Simulation summary

compound, space group, case, functional, remark, result
V4Mo2C5, C2/m, -, DFT (PBEsol), -, formation energy -0.4 eV per atom
Cu3In2AlO6, P63/mcm, -, r²SCAN+U, -, formation energy -1.7 eV per atom
CrNbO4 (chromium niobate), C2/m, -, r²SCAN+U, -, net spin moment 0.0 μ_B/atom
L12 FeNi3, Pm-3m, -, "r²SCAN, quasi-harmonic to first order", -, "average linear CTE at 300 K (r2SCAN) 10.3 10⁻⁶/K; mean linear CTE (300–1000 K, r2SCAN) 11.0 10⁻⁶/K; Grüneisen γ (300 K, r²SCAN) 1.81; thermal pressure coefficient αK_T at 300 K calculated with r²SCAN 6.40 MPa/K"
Sc3AlO, Pm-3m, -, r²SCAN+rVV10, -, K_0 112 GPa
MoF3 (molybdenum trifluoride), R-3c, temperature: 300, Boltzmann equation in r²SCAN+U, without scattering by spins, "average lattice thermal conductivity at 300 K from the Boltzmann transport equation with r2SCAN+U 9.16 W m⁻¹ K⁻¹; r2SCAN+U phonon thermal conductivity at 300 K in the direction of poorest heat conduction 7.32 W m⁻¹ K⁻¹; κ_L,max/κ_L,min (r2SCAN+U, 300 K) 1.8"
Ba3Sc2O6, I4/mmm, -, DFT (r2SCAN), -, K_0 102 GPa
Mn2NiBe, P4/nmm, (113) surface, DFT (r2SCAN), -, surface formation energy 2.2 J m⁻²
CuZn2GaS4, P2221, -, DFT (r2SCAN), -, "phonon thermal conductivity κ_ph in the direction where it is highest, from the Boltzmann equation with r2SCAN at 300 K 15.00 W m⁻¹ K⁻¹"
(100)-oriented In2AsSe surface, P4/mmm, -, DFT (r2SCAN), -, WF 4.2 eV
BiSc3Se6, C2/m, -, hybrid DFT (HSE06), -, mean atomic volume 27 Å³/atom
Ni12Be7, R-3, -, DFT (r2SCAN), -, largest atom-resolved magnetic moment 0.28 μ_B; saturation magnetisation μ_0M_s 0.16 T; absolute value of the spin polarization at E_F 46 %; energy gain of the FM state over the most stable alternative spin configuration 4 meV per magnetic atom
ScTi2N3, Immm, -, DFT (PBEsol), -, crystallographic density D_x 5.15 g/cm^3; energy above the lowest-energy combination of other phases 16 meV per atom; electronic DOS g(E_F) 0.33 per eV per atom
LiInSn2, P4/mmm, -, DFT (r2SCAN), -, modulus of rigidity (G) 10 GPa; E 29 GPa
Fe3CoSi4, R3, -, DFT (r2SCAN), -, crystallographic density D_x 6.52 g/cm^3; energy above the lowest-energy combination of other phases -2 meV per atom; E_coh per atom 5.01 eV per atom; electronic DOS g(E_F) 0.40 per eV per atom
BaSrTe2, R-3m, -, DFT (r2SCAN), -, crystallographic density D_x 4.89 g/cm^3; energy above the lowest-energy combination of other phases 7 meV per atom; E_coh per atom 4.17 eV per atom